DFT results

InAlTe3 (space group P63/mmc, #194) by r2SCAN+rVV10 (remark: doubtful) => density of states within about 0.2 eV of the Fermi level 0.068 states/eV per atom